Q: What does PBEsol ΔSCF on r²SCAN+rVV10 geometries give for a surface Rh atom (bonded to 9 Rh, and to S of the adsorbate; 0.1 Å above the adsorbate-free surface's top heavy atom) beside reacted H2S (split into S (on Rh) and 2 × H (on Rh)) on clean (111) surface of rhodium (coverage 1.01 per nm²) (remark: other products may be lower)?
A: The Fermi-referenced Rh 3d5/2 XPS binding energy calibrated to a single measured peak is 307.11 eV and the Rh 3d5/2 chemical shift referenced to the substrate's own Rh 3d5/2 line is -0.11 eV.